First-principles data

Calculations on IrPd₃Ge₄ [C2/m, monoclinic] with PBEsol yield a minimum optical phonon frequency ω_min at the Γ point (imaginary modes negative) of 49.92 1/cm. With HSE06, we obtain for Ti3GaC [Pm-3m] a minimum optical phonon frequency ω_min at the Γ point (imaginary modes negative) of 168.0 1/cm. Calculations on α-YDS [P1̄, triclinic] (-0.5% strain applied along the [001] axis) with r²SCAN yield a minimum optical phonon frequency ω_min at the Γ point (imaginary modes negative) of 54.95 1/cm, a direction-averaged optical dielectric constant of 3.288 and a static refractive index n(0) averaged over directions of 1.813. When unstrained Y2Si2O7 (phase not stated) is measured, the refractive index is 1.744 (at 589 nm, greatest principal value). With r²SCAN, we obtain for a sheet of chromium diselenide (remark: not the ground state) a minimum optical phonon frequency ω_min at the Γ point (imaginary modes negative) of 138.4 1/cm.